Simulation summary

InGa₂AlSb₄ [Pmm2] was studied in r²SCAN, where its cell parameter a equals 4.416 Å, its unit-cell parameter b equals 4.420 Å, its cell parameter along the c axis equals 12.50 Å, its crystallographic density D_x equals 5.228 g cm⁻³, its mean nearest-neighbour (NN) spacing equals 2.689 Å and its shortest In–neighbor distance in the first coordination shell equals 2.801 Å.